Computed values

| crystal | system | method | remark | core-electron binding energy shift ΔCEBE of O 1s from the O mean in the defect-free film [eV] |
|---|---|---|---|---|
| amorphous InGaZnO4 | O atom (of a hydroxyl; neighbours Zn at 1.92 Å (which has 3 O), Zn at 2.15 Å (5 O), In at 2.18 Å (7 O); H at 0.989 Å; 0.99 Å from the defect) at interstitial H (charge -1; as a hydroxyl; nearest metals Zn at 2.5 Å, Zn at 2.6 Å, In at 2.6 Å, In at 2.8 Å and Ga at 2.9 Å) | HSE06 ΔSCF on r²SCAN geometries | a learned potential made the glass; metals trap two of the electrons, and in HSE06 such forms are almost never as stable as charge +1; includes a lasting rearrangement of the glass; without the cell's charged background, about 0.2 eV higher per unit of positive charge | 0.61 |